Simulation summary

rev-vdW-DF2 predicts that HfZr₂PtS₈ (P2/m, no. 10) has an E_form of -1.4 eV/atom.
PET-OMat-S (machine-learned potential) predicts that CeFe₂Mg₃ (P6/mmm, no. 191) has an E_form of 0.3 eV/atom.
HSE06 predicts that BaTi₂SnO₆ (P4/mmm, no. 123) (remark: doubtful: it includes the strain energy of another functional's geometry) has an E_form of -2.8 eV/atom.
r2SCAN predicts that CuCo₂IO₆ (R3, no. 146) has an E_form of -0.7 eV/atom.
r2SCAN gives MgCdHg₄P₄ (C2/m, no. 12) an E_form of 0.1 eV/atom.
HSE06 gives Rb₂LiI₃Br₆ (C2/m, no. 12) an E_form of -1.0 eV/atom.
r2SCAN predicts that Sn₂GeZnSe₄ (Pm, no. 6) (remark: doubtful: it includes the strain energy of another functional's geometry) has an E_form of -0.4 eV/atom.
MS1 predicts that Be₂Mg₅S₄Se₃ (R3m, no. 160) (remark: doubtful: it includes the strain energy of another functional's geometry) has an E_form of -1.3 eV/atom.
r²SCAN+D3(BJ) predicts that Sc₆S₂Se₂Te₅ (C2/m, no. 12) has an E_form of -1.7 eV/atom.
PBEsol gives TlPtSbO6 (P312) an E_form of -1.0 eV/atom.
HSE06 predicts that YAlO2S (P4mm) has an E_form of -3.0 eV/atom.
PBEsol gives Pu₄YCo₃ (I4/mcm, no. 140) (remark: doubtful) an E_form of -0.1 eV/atom.
BEEF-vdW predicts that Co₇Ni (P6̄m2, no. 187) (remark: doubtful: it includes the strain energy of another functional's geometry) has an E_form of 0.0 eV/atom.
PBEsol predicts that MgCu₄P₂ (P4₂/mnm, no. 136) has an E_form of -0.3 eV/atom.
RPA@r²SCAN gives TeAsBr (P3m1, no. 156) an E_form of -0.3 eV/atom.
r2SCAN predicts that Ti₂Cr₂C₃N (R3̄m, no. 166) has an E_form of -0.7 eV/atom.
LDA predicts that HgCdSTe (R3m) has an E_form of -0.3 eV/atom.
HSE06 predicts that AgAlZrTe₄ (I4̄, no. 82) (remark: doubtful: it includes the strain energy of another functional's geometry) has an E_form of -0.6 eV/atom.
PET-MAD-S 1.6 (machine-learned potential) gives Y₂ZnIn (Imm2, no. 44) an E_form of -0.4 eV/atom.
OFR2 predicts that TiIrRhGa (I-4m2) (remark: doubtful: it includes the strain energy of another functional's geometry) has an E_form of -0.9 eV/atom.
PBEsol gives Hf₃Zr₂CrN₆ (P2/m, no. 10) an E_form of -1.7 eV/atom.
PBEsol gives Sr₂SnF₈ (C2/m, no. 12) an E_form of -3.3 eV/atom.
r2SCAN gives NiGe₂ (nickel digermanide) (C2/m, no. 12) an E_form of 0.0 eV/atom.
PBEsol predicts that Na₂AgCoCl₆ (P3̄m1, no. 164) has an E_form of -1.0 eV/atom.